Q: What does r²SCAN+U give for Ni2PdF6 in P-31m?
A: The field gradient Vzz (Ni) is 0.00 ×10²¹ V/m², the field gradient Vzz (F) is -9.84 ×10²¹ V/m² and the field gradient's asymmetry (F) is 0.68.